Computed values

When PtK₂H₄ in P4/mmm is calculated with HSE06 hybrid DFT, the theoretical bandgap is 2.29 eV.

When CeSrN₂ in R3m is calculated with HSE06 hybrid DFT, the theoretical bandgap is 0.00 eV.

We ran HSE06 hybrid DFT on SnLi₄S₄ in I4̄2m and found that its theoretical bandgap is 3.87 eV. Experimentally, SnLi4S4 (orthorhombic, Pnma) has a band gap of 3.54 eV.

When ZrSc₂CaO₆ in R3 is calculated with r2SCAN meta-GGA, the theoretical bandgap is 4.99 eV.

We ran HSE06 hybrid DFT on SO₃ in P3₁ and found that its theoretical bandgap is 7.26 eV.

We ran HSE06 hybrid DFT on As₂TeSe₂ in R3m and found that its theoretical bandgap is 0.86 eV. Measurements on As2TeSe2 (amorphous) find an optical gap of 1.01 eV (optical absorption edge).

We ran PBE0 on AuCsBr₃ perovskite in I4/mmm and found that its theoretical bandgap is 2.21 eV. Experimentally, it has a band gap of 1.6 eV.

We ran HSE06 hybrid DFT on PdTeBr₆ in C2/c and found that its theoretical bandgap is 1.91 eV.